Formula, Case, Functional, Remark, "Shortest oxygen–platinum distance, from the molecule to the surface [Å]", "Shortest carbon–platinum distance, from the molecule to the surface [Å]", Maximum relative elongation of the molecule's C–O bonds on adsorption [%], net Bader charge of the adsorbed molecule [e]
clean (111) facet of Pt, "butanal adsorbed, 1.07 nm² surface unit cell", r2SCAN+rVV10, its electronic state is in doubt, 2.03, 2.16, 11, -0.20